RbAgC2 [P42/mmc] / DFT (r2SCAN) / incompressibility 26 GPa
C2CsPdRb [P3m1, trigonal] / DFT (LDA) / incompressibility 39 GPa
Ag2HgSnS2Te2 [C2] / PET-MAD-S 1.6 (machine-learned potential) / incompressibility 43 GPa
Rb2ScSbSe4 [P2/m] / SevenNet-0 (machine-learned potential) / incompressibility 31 GPa
CdHfNbC [P2/m] / hybrid DFT (HSE06) / incompressibility 136 GPa
Li2MgS4Si [Aem2, orthorhombic] / PET-OMat-S (machine-learned potential) / incompressibility 31 GPa
NaCl-type tin antimonide / DFT (PBEsol) / incompressibility 59 GPa
S4Sc4Si [Cc, monoclinic] / PET-OMat-S (machine-learned potential) / incompressibility 78 GPa
Cr2Pd2AgAu3 [Fmmm] / hybrid DFT (HSE06) / incompressibility 127 GPa
GdRbSSe [P2/m, monoclinic] / DFT (PBEsol) / incompressibility 41 GPa
ordered In0.2Al0.8P0.2Sb0.8 [I-4, tetragonal], at 1 GPa / PET-OMat-S (machine-learned potential) / incompressibility 56 GPa
Cu4ZnZr [F-43m, cubic] / HSE12 / incompressibility 129 GPa